Simulation summary

According to MS-B86bl, ordered Zr₂Ge₀.₅Si₀.₅ (I422) (biaxially strained by -3% in the (100) plane) has a mean atomic volume of 18.9 Å³ per atom. According to PBEsol+D3(BJ), LaCuAl2Ga (I4mm) (-1.5% biaxial strain in the (001) plane) has a mean atomic volume of 18.0 Å³ per atom. At the GFN1-xTB (tight binding) level, SnGe₆C (Cm) shows a mean atomic volume of 21.8 Å³ per atom. At the rigid-ion Morse (force field) level, Sr₆ZrO₈ (Fm3̄m) shows a mean atomic volume of 17.7 Å³ per atom.